Calculated properties

crystal	system	functional	remark	result
a free-standing (100) film of 6 cation layers cut from non-polar orthorhombic (Pbcn) Hf0.5Zr0.5O2	indexed on a 4.9 × 5.7 × 5.2 Å cell, Hf and Zr in alternate planes, at -3% biaxial strain, bare	r²SCAN+rVV10	not checked against measurements	energy of the equally strained parent crystal relative to the unstrained bulk monoclinic (P21/c) phase 155.3 meV per cation
Cl2 adsorbed on TiN(111), with a full layer of NH in the places of the next N	coverage 1.08 per nm², reacted: split into 2 × Cl (on Ti), 1 Cl-Cl bond opened	r²SCAN+rVV10	an idealized termination	shortest adsorbate–surface Cl–Ti distance 2.38 Å; N-H(surf)···Cl hydrogen bond length (shortest, H···Cl) 2.45 Å
one Rh atom adsorbed on clean p(2×2)-reconstructed Si(100) with asymmetric dimers	including any reaction with the surface	PBEsol	the same calculation in r2SCAN+rVV10 missed its lab check; an atom lies within the surface; it reacts with the surface, and a lower structure may well be missing	E_bind vs. free atom (> 0 if bound) 6.50 eV
aqueous cleavage of the Si-Si bond of SiH3-SiH3 (a cluster model of silicon) by HF with H3O⁺	3 further explicit waters, etchant at 1 mol/L, its parts already together, direct path with no adduct	PBE0-D3(BJ)/SMD//B3LYP-D4	this method missed its lab check; the change with temperature is unreliable	log10 of the reaction rate per bond in 1/s from the Eyring equation at 80 °C with the preassociated etchant complex at 1 M -8.5